First-principles data

compound, space group, functional, calculated band gap [eV]
α-quartz-type GaAsO₄, #152, PBE0, 6.20